Calculated properties

| Compound | Case | Method | Remark | Shortest P-Ru distance from the solute [Å] | Shortest P-N distance from the solute [Å] | Bader charge of the P solute [e] | Voronoi volume of the P solute [Å³] |
|---|---|---|---|---|---|---|---|
| interfacial P at coincident Ru(0001)/TaN(0001) (WC type, N-terminated) | most stable site, one solute atom per 1.01 nm², matched at 16:13 surface cells, rotated by 13.9°, TaN strained by 2.2% and 2.2% | r²SCAN | an idealized interface, with no sites tried inside the TaN | 2.32 | 2.75 | -0.12 | 12.9 |